DFT results

Compound  Symmetry  System  Theory  Result
CoMnN2  P-4m2  -  GGA-PBEsol  density 6.36 g/cm³; energy above competing phases -28 meV/atom; states at Fermi level 0.78 per eV per atom
Ba2BiCoO5  Pnma  -  r²SCAN+U  density 6.54 g/cm³; energy above competing phases 34 meV/atom
Nb4V2Si5  Ibam  -  r²SCAN  density 6.35 g/cm³; energy above competing phases -15 meV/atom; cohesive energy 5.99 eV/atom; states at Fermi level 0.56 per eV per atom
LaGeO2(PO4)  P21/c  -  r²SCAN+rVV10  density 4.69 g/cm³; energy above competing phases 162 meV/atom; cohesive energy 5.92 eV/atom
CuIn2Ge2N5  Cc  -  r²SCAN  density 6.63 g/cm³; energy above competing phases 89 meV/atom; cohesive energy 4.07 eV/atom
CuWO3  P-4  spin polarization neglected  r²SCAN  density 7.02 g/cm³; cohesive energy 5.80 eV/atom; states at Fermi level 0.096 per eV per atom
Zr3Co3GaGe2  P-62m  -  r²SCAN  density 7.78 g/cm³; energy above competing phases -15 meV/atom; cohesive energy 5.30 eV/atom; states at Fermi level 0.19 per eV per atom
Mo3O5  C2/c  -  r²SCAN+U  density 6.25 g/cm³; energy above competing phases 62 meV/atom
Na4Cu2NiF10  P21  -  r²SCAN  density 3.86 g/cm³; energy above competing phases 19 meV/atom; cohesive energy 3.95 eV/atom
Zn3Bi  P-1  -  r²SCAN+rVV10  density 8.46 g/cm³; energy above competing phases 15 meV/atom; cohesive energy 1.88 eV/atom; states at Fermi level 0.21 per eV per atom
Nb2Fe3Cu  P63/mmc  -  r²SCAN  density 8.56 g/cm³; cohesive energy 5.13 eV/atom; states at Fermi level 0.834 per eV per atom
CdSn2As2  R-3m  -  r²SCAN+rVV10  density 6.85 g/cm³; cohesive energy 2.98 eV/atom; states at Fermi level 0.26 per eV per atom